With r2SCAN, we obtain for an extra Fe atom in FSG dielectric (SiOF) (7% F) (q = +1, mean over supercells) (remark: the glass is a bond-switching model) a Q$_{Bader}$(Fe) at the initial minimum of the migration path of 0.84 e, a M$_{tot}$ (initial state of migration) of 3 μ_B, a closest-atom distance from Fe at the starting site for migration of 1.99 angstrom and a strain energy of the glass in the initial state of migration of 0.59 eV.
Calculations on a Fe atom (in FeHS; bonded to S, and to 2 O of the surface) of the adsorbed product of the step O-Fe(C5H5)* + H2S → O-Fe(SH)* + CpH (earlier: FeCp2 binds at O-H and loses Cp as CpH) on α-cristobalite SiO$_{2}$(101) surface with 4.9 single silanol groups per nm² (adsorbate coverage of 0.61 per nm²) with r2SCAN on r2SCAN+rVV10 geometries (remark: the product may have lower forms; less sure, as electrons probably drifted into a level that the hole pulls down) yield a final-state Bader charge of Fe, including the core-hole charge of 1.35 e, a μ$_{spin}$(Fe) with the core hole of 2.72 μ_B and an extra electrons in the adsorbate's Bader volumes with the core hole relative to the ground state (overestimate of charge transfer) of 0.41.